SiGe [P-3m1]
functional: PET-OMat-S (machine-learned potential)
volume: 22 Å³/atom

Al4TeSe2S [P3m1]
functional: SevenNet-l3i5+D3(BJ) (machine-learned potential)
volume: 26 Å³/atom